compound; space group; system; functional; remark; result
reaction Al(CH₃CH(CH₂)CH₃)(CH₂CHCH₂)* → Al(CH₂CHCH₂)* + CH₃CH(CH₂)CH₃* on Al/Ni-terminated NiAl(110); -; -; rev-vdW-DF2; this method puts whole depositions too far uphill; surface reaction energy ΔE, each adsorbate in its own cell 0.57 eV
reaction CH₃NC(CH₂)NCH₃* + O* → CH₃NC(CH₂)NCH₂* + OH* on the Ru(10-11) surface; -; -; optB88-vdW//rev-vdW-DF2; not checked against measurements; surface reaction energy ΔE, each adsorbate in its own cell 0.40 eV
ZnInGaO4; R3m; Cr on Zn's site, ordered model, charge +2, 2 unpaired electrons, no free-carrier scattering, 1e20 defects/cm³; HSE06 (partly with r²SCAN force constants) + T-matrix and Boltzmann transport; "the same calculation in r2SCAN missed its lab check on dopants that give free carriers; the defect's scattering is probably a little low; leaves out scattering by the defect's spin or reorientation; the real, disordered material conducts heat much less well"; "mean phonon-defect scattering rate τ⁻¹ at 0.5 THz from the force-constant perturbation V_K alone 0.028 ns⁻¹; mean phonon-defect scattering rate τ⁻¹ at 1 THz from the force-constant perturbation V_K alone 0.48 ns⁻¹; mean phonon-defect scattering rate τ⁻¹ at 1.5 THz from the force-constant perturbation V_K alone 3.3 ns⁻¹; mean phonon-defect scattering rate τ⁻¹ at 2 THz from the force-constant perturbation V_K alone 23 ns⁻¹; mean phonon-defect scattering rate τ⁻¹ at 3 THz from the force-constant perturbation V_K alone 56 ns⁻¹; mean phonon-defect scattering rate τ⁻¹ at 4 THz from the force-constant perturbation V_K alone 57 ns⁻¹"
a-In–Ga–Zn–O with cation ratio In:Ga:Zn = 1:1:2; -; "In atom (with a share of the trapped electrons; neighbours O at 2.07, 2.27, 2.28 and 2.32 Å; nearest metal Zn at 2.56 Å; 1.97 Å from the defect) at an O vacancy holding one H (charge -1; as H on metal; the missing O was bonded to 1 In and 2 Zn; nearest metals Zn at 1.6 Å, Zn at 1.9 Å, In at 2.0 Å, Zn at 3.0 Å and Zn at 3.1 Å)"; r²SCAN ΔSCF; "not checked against measurements; a learned potential made the glass; it may ionize in a larger cell; metals trap two of the electrons, and in HSE06 such forms are almost never as stable as charge +1; without the cell's charged background, about 0.2 eV higher per unit of positive charge"; In 3d core-level binding energy shift relative to the In average in the defect-free film -0.72 eV
dangling bond on twofold Si-coordinated N with F added near the Si₃N₄/Si(001) interface; -; at a depth of 0.6 Å in amorphous Si₃N₄ from interface 2; r²SCAN; "one site in one model; the site was built around H, so may be tight; a lower structure may be missing; not checked against measurements"; "binding energy (positive if bound) relative to interstitial F 4.5 Å into the amorphous Si3N4 (Fermi level at the VBM of Si) -2.46 eV; binding energy (positive if bound) relative to interstitial F 4.5 Å into the amorphous Si3N4 (Fermi level at mid-gap of Si) -3.21 eV; binding energy (positive if bound) relative to interstitial F 4.5 Å into the amorphous Si3N4 (Fermi level at the CBM of Si) -3.97 eV"
Si(SiH₃)₃–Br + HF reaction in water (Si–Br cleavage, cluster model of Si following a halogen etch); -; 1 further explicit water, etchant at 1 mol/L, associative path; ωB97M-V/C-PCM//B3LYP-D4; "this method missed its lab check; rough, as its top isn't a saddle"; "effective activation Gibbs energy at 25 °C (maximum rise above the lowest preceding minimum, reactants included) 88.8 kJ/mol; log10 of the Eyring rate constant per bond (s⁻¹) at 25 °C and 1 M etchant -2.8"
SiOCH model surface of methylated a-SiO₂ (2.8 Si-CH₃/nm², 1.4 OH/nm²); -; reaction O-H* + Hf(MeCp)2Me(OMe) → O-Hf(MeCp)2(OMe)* + CH4 (Hf(MeCp)2Me(OMe) = methoxo(methyl)bis(methylcyclopentadienyl)hafnium), cell footprint 1.45 nm², gas pressure set to 10 Pa; transition-state theory on ωB97M-V//r²SCAN+rVV10; "r2SCAN+rVV10 missed its lab check on sticking probabilities; one patch of a glass that a learned potential made; the slab may have a lower form; with estimated vibrations"; "log10 of net reaction events per site per second at 150 °C, disregarding competing reactions -0.1; log10 of net reaction events per site per second at 250 °C, disregarding competing reactions -0.7; log10 of net reaction events per site per second at 350 °C, disregarding competing reactions -1.0; log10 of net reaction events per site per second at 450 °C, disregarding competing reactions -1.3"
fragmentation of surface-bound Al(N(CH₃)₂)Br into AlBr and N(CH₃)₂ adsorbates on the aluminum-terminated (110) facet of Al₃Ti; -; -; RPBE//rev-vdW-DF2; -; activation energy (E_a) relative to the adsorbed reactant state 0.92 eV
a-In–Ga–Zn–O with cation ratio In:Ga:Zn = 1:1:4; -; "Zn atom (neighbours O at 1.91, 2.03 and 2.13 Å; H at 1.63 Å; nearest metal Zn at 2.93 Å; 1.63 Å from the defect) at interstitial H (charge -1; as H on metal; nearest metals Zn at 1.6 Å, Zn at 2.0 Å, Zn at 2.5 Å, Zn at 2.7 Å and Zn at 3.1 Å)"; r²SCAN; "such values missed their lab check; a learned potential made the glass; usually not the lowest form at this charge"; "⁶⁷Zn quadrupole coupling constant (C_Q) -26.2 MHz; EFG asymmetry parameter η 0.29"
bixbyite In2O3; Ia-3; interstitial N, charge +2, C1 symmetry, local vibrational mode: the 3rd highest of 3, mostly of atoms other than the defect's N; RPBE at r²SCAN's lattice; its lab check passed, but had no case like this; harmonic wavenumber 722 cm⁻¹
Se substituting for Hf in free-standing monolayer 1T-HfSe₂; -; -; rev-vdW-DF2; such values missed their lab check; "charge-state transition level (2-/0) referenced to the VBM 0.95 eV; charge-state transition level (2-/0) under the CBM -0.38 eV; vacuum-referenced (0/-2) charge transition level -4.75 eV"
Al₂SiO₅ with an amorphous structure; -; one N2 molecule, diffusion bottleneck of a single cell, in an Al4Si2O6 ring, centered 1.57 Å from the closest atom of the guest-free glass, closest contact d(N–O) = 2.40 Å; rev-vdW-DF2 on r²SCAN+rVV10 geometries; "not checked against measurements; a learned potential made the glass; bonds of the glass change; a lower path may be missing"; "gas permeation barrier, taken as the maximum insertion energy along the easiest path through the glass with respect to the free gas 3.10 eV; diffusion barrier (highest point on the lowest-barrier path through the glass, relative to the lowest-energy site) 2.90 eV"